First-principles data

crystal, symmetry, functional, remark, result
YAuH2, "P3m1, #156", GGA-PBE, -, crystallographic density Dx 8.20 g/cm³; decomposition energy (negative if stable) 166 meV per atom; cohesive energy 3.43 eV per atom; density of states at the Fermi energy 0.04 per eV per atom
Sm2Y2BiSb, "I4mm, #107", r²SCAN, -, crystallographic density Dx 7.46 g/cm³; decomposition energy (negative if stable) 23 meV per atom; density of states at the Fermi energy 0.85 per eV per atom
magnesium superoxide, "I4/mmm, #139", r2SCAN+rVV10, the magnetic order is undecided, largest site-resolved magnetic moment 0.33 μB; magnetic polarization J 0.00 T; Fermi-level spin polarization magnitude 0.0 %; FM stabilisation energy against the most favourable competing order -2 meV per magnetic atom
Na6MgTiO4(N3)4, "P2/m, #10", r2SCANh, -, crystallographic density Dx 2.66 g/cm³; decomposition energy (negative if stable) 83 meV per atom